| Compound | Symmetry | System | Theory | Bandgap calculated with spin–orbit coupling (SOC) [eV] | Calculated band gap bowing parameter [eV] |
|---|---|---|---|---|---|
| Al$_{0.111}$Ga$_{0.889}$Sb | #216 | random solid solution | HSE06 | 0.80 | 0.27 |